Compound & Method & Segregation energy ΔE$_{seg}$ vs. bulk [eV] & Electron Schottky barrier shift Δφ$_{Bn}$ [eV] \\
\hline
boron impurity occupying silicon site 2 in plane 3, surrounded by 4 Si, at an amorphous Ti$_{0.50}$Si$_{0.50}$ contact on silicon (sample 22) & HSE06 (VASP, unrelaxed, k points: 2) & -0.6 & 0.739 \\
sample 4 of the interface between amorphous Ti$_{0.62}$(Si,Ge)0.38 and the underlying Si$_{0.5}$Ge$_{0.5}$ with P-for-Ge substitution in the film (site 6, adjacent to 7 Ti and 2 Si) & HSE06+SOC & -1.94 & -0.02 \\